Calculated properties

At the r2SCAN+D3(BJ)-ATM+SOC level, the Pd-Ag compound Pd5Ag in Cmmm, orthorhombic shows a density of states within about 0.2 eV of the Fermi level of 1.349 states/eV per atom.

According to DFT (r2SCAN), the (110) surface of MoNi2Al in P4/mmm (3.8 Å film) has a density of states within about 0.2 eV of the Fermi level of 0.803 states/eV per atom.

According to DFT-PBEsol, the (101) surface of Mg2Y3Sc in P4/mmm (13.9 Å film) has a density of states within about 0.2 eV of the Fermi level of 1.530 states/eV per atom.

According to DFT (r2SCAN), a (110) slab of Sr-Mg-Ag compound Sr4Mg3Ag (thickness: approx. 11 Å, indexing: ordered cell, substitution: Ca for outermost Sr) has a density of states within about 0.2 eV of the Fermi level of 0.870 states/eV per atom.

At the HISS level, the (100) surface of copper bismuthate (Bi2CuO4) in I4/mmm, tetragonal (t_film = 5.9 Å) shows a density of states within about 0.2 eV of the Fermi level of 0.059 states/eV per atom.

According to DFT (LDA), the (110) surface of Y-In-Bi compound YInBi2 in P4/mmm, tetragonal (t_film = 5.9 Å) has a density of states within about 0.2 eV of the Fermi level of 0.600 states/eV per atom.

At the DFT (r2SCAN) level, the V-Cu compound VCu2 in P6/mmm, hexagonal shows a density of states within about 0.2 eV of the Fermi level of 0.358 states/eV per atom and a mean Fermi velocity of 4.011 10⁵ m/s.

At the hybrid DFT (HSE06) level, the (110) surface of V-Ni compound VNi in P4/mmm, tetragonal (t_film = 5.3 Å) shows a density of states within about 0.2 eV of the Fermi level of 0.754 states/eV per atom.

At the TM level, Pd4As (palladium arsenide) in P-421c, tetragonal shows a density of states within about 0.2 eV of the Fermi level of 0.591 states/eV per atom.

According to DFT (r2SCAN), a (111) film of VPd3 (about 11 Å thick, with Zn for the outermost Pd) has a density of states within about 0.2 eV of the Fermi level of 0.724 states/eV per atom, a spin polarisation near the Fermi level of 38.47 % and a largest spin moment on one atom of 2.552 μB.

At the r2SCAN+rVV10 level, a freestanding sheet of CoPtSe4 (cobalt platinum selenide) in P2/m, monoclinic (2L) shows a density of states within about 0.2 eV of the Fermi level of 0.559 states/eV per atom.

According to vdW-DF, the (100) surface of Ru-Pt compound Ru6Pt in C2/m, monoclinic (t_film = 4.4 Å) has a density of states within about 0.2 eV of the Fermi level of 1.595 states/eV per atom.

According to r2SCAN+D3(BJ)-ATM, YScAsTe(11-20) surface in R3m, rhombohedral (t_film = 10.0 Å) has a density of states within about 0.2 eV of the Fermi level of 0.329 states/eV per atom.

At the hybrid DFT (HSE06) level, the (100) surface of Pt7SnSb2 (platinum tin antimonide) in I4/mmm, tetragonal (t_film = 7.9 Å) shows a density of states within about 0.2 eV of the Fermi level of 0.328 states/eV per atom.

At the hybrid DFT (HSE06) level, AmP in Fm-3m shows a density of states within about 0.2 eV of the Fermi level of 0.752 states/eV per atom, a spin polarisation near the Fermi level of 96.95 % and a largest spin moment on one atom of 5.953 μB.

At the DFT (r2SCAN) level, the (110) surface of YZr2Zn in P4mm (4.6 Å film) shows a density of states within about 0.2 eV of the Fermi level of 1.086 states/eV per atom.

At the DFT (LDA) level, the (11-20) surface of Mo-Rh-Co compound MoRhCo2 in P3m1, trigonal (t_film = 8.0 Å) shows a density of states within about 0.2 eV of the Fermi level of 1.426 states/eV per atom, a spin polarisation near the Fermi level of -28.13 % and a largest spin moment on one atom of 1.866 μB.

At the mBEEF level, a (10-10) film of La2Pd6Al (about 10 Å thick (on the ordered crystal's own axes), with Y for the outermost La) shows a density of states within about 0.2 eV of the Fermi level of 0.389 states/eV per atom.

According to rev-vdW-DF2, a (100) slab of CaNiCN (thickness: approx. 9 Å, indexing: ordered cell, substitution: Pb for outermost Ca) (remark: doubtful) has a density of states within about 0.2 eV of the Fermi level of 0.296 states/eV per atom.

According to hybrid DFT (HSE06), the (100) surface of BaZn2AlGe (barium zinc aluminum germanide) in I4mm, tetragonal (t_film = 13.3 Å) has a density of states within about 0.2 eV of the Fermi level of 0.315 states/eV per atom.

According to r2SCAN+SOC, the (001) surface of Nb-V-Au compound Nb2VAu2 in I4/mmm, tetragonal (t_film = 22.8 Å) has a density of states within about 0.2 eV of the Fermi level of 0.791 states/eV per atom.

According to DFT-PBEsol, the (10-10) surface of Zr2VC (zirconium vanadium carbide) in P63/mmc, hexagonal (t_film = 11.1 Å) (remark: doubtful) has a density of states within about 0.2 eV of the Fermi level of 0.884 states/eV per atom and a spin polarisation near the Fermi level of 5.50 %.

According to vdW-DF3-opt1, Ge2Si2C in Cm, monoclinic has a density of states within about 0.2 eV of the Fermi level of 0.049 states/eV per atom.

At the DFT (r2SCAN) level, the (11-20) surface of tantalum digermanide (TaGe2) in P6222, hexagonal (t_film = 6.6 Å) shows a density of states within about 0.2 eV of the Fermi level of 0.451 states/eV per atom.

At the DFT (LDA) level, the (010) surface of Sc-Ag-Ga compound Sc2AgGa2 in C2/m, monoclinic (t_film = 6.3 Å) shows a density of states within about 0.2 eV of the Fermi level of 1.056 states/eV per atom.

According to DFT-PBEsol, the (010) surface of Cu3BiSe4 (copper bismuth selenide) in Pmn21, orthorhombic (t_film = 13.7 Å) has a density of states within about 0.2 eV of the Fermi level of 0.722 states/eV per atom.

According to MS-PBEl, a (101) slab of Y-Zn-Al compound Y4ZnAl (roughly 10 angstroms thick) has a density of states within about 0.2 eV of the Fermi level of 1.211 states/eV per atom.

At the r2SCAN+rVV10 level, Ni5Zn2As (nickel zinc arsenide) in I4/mmm, tetragonal shows a density of states within about 0.2 eV of the Fermi level of 0.739 states/eV per atom.

According to DFT-PBEsol, the (001) surface of Pd6Au3In2Sb (palladium gold indium antimonide) in Immm, orthorhombic (t_film = 6.4 Å) has a density of states within about 0.2 eV of the Fermi level of 0.460 states/eV per atom.

At the hybrid DFT (HSE06) level, the (010) surface of Ta-V-Mo compound Ta3V2Mo3 in Immm, orthorhombic (t_film = 6.7 Å) shows a density of states within about 0.2 eV of the Fermi level of 0.758 states/eV per atom.

At the DFT (r2SCAN) level, a (11-20) film of Ba2PdGe (about 9 Å thick (on the ordered crystal's own axes), with Pt for the outermost Pd) shows a density of states within about 0.2 eV of the Fermi level of 0.916 states/eV per atom.

According to DFT-PBEsol, V4GeSiN2 in P-6m2, hexagonal has a density of states within about 0.2 eV of the Fermi level of 0.853 states/eV per atom, a shear modulus (Hill average) of 101.5 GPa, a Young's modulus (Hill average) of 263.2 GPa, an elastic constant C11 of 312.6 GPa, an elastic constant C12 of 151.2 GPa and an elastic constant C13 of 169.3 GPa.